Calculated properties

## Li7O2Cl3 (No. 139), at 3 GPa
r2SCAN results
static relative permittivity: 13.5

## ordered AgAlS0.5Te0.5Se (No. 5)
PBEsol results
remark: doubtful
static relative permittivity: 9.9

## double perovskite Na2LiAlH6
PBEsol results
static relative permittivity: 12.3

## calcium hafnate (No. 161)
r2SCAN results
static relative permittivity: 20.2

## Sc4InGaN6 (No. 10)
PBEsol results
remark: doubtful
static relative permittivity: 53.7

## ordered NaIn0.5Ga0.5Te2 (No. 82)
r2SCAN results
static relative permittivity: 8.8

## CsK2SbO4 (No. 121), at 5 GPa
PBEsol results
static relative permittivity: 8.3

## In2Si2S3O3 (No. 1)
r2SCAN results
static relative permittivity: 11.3

## BaHOCl (No. 186), on the lattice of BaHOBr
PBEsol results
static relative permittivity: 8.2

## wurtzite-stannite MgCu2SiSe4, +4.5% shear strain between [010] and [100]
r2SCAN results
static relative permittivity: 9.0

## MgZn5O6 (No. 156)
r2SCAN results
static relative permittivity: 8.4

## ScBi2InO6 (No. 146)
r2SCAN results
static relative permittivity: 33.7

## AuAlS2 (P63/mmc)
r2SCAN results
static relative permittivity: 9.7

## TiGeO4 (No. 119)
r2SCAN results
static relative permittivity: 16.4

## RbAsF4 (No. 5)
r2SCAN results
static relative permittivity: 6.0

## NH4At (No. 215)
PBEsol results
static relative permittivity: 7.7